First-principles data

formula & space group & method & ΔH$_{f}$ [eV/atom] \\
\hline
Na4Cl3Br & Pm-3m & DFT (PBEsol) & -1.80 \\